clean Ta(110), C atom (in C2H5Al; bonded to 3 H and Al) of reacted AlMe3 (split into C2H5Al (on Ta), H (on Ta) and CH3 (on Ta)), at a coverage of 0.81/nm² by r2SCAN on r2SCAN+rVV10 geometries (remark: other products may be lower; a charge-transfer final state, so the main line may lie higher) → Bader charge of C with the core hole (hole charge included) -1.36 e, core-hole-induced increase in the adsorbate's Bader electron count (overestimates CT) 0.84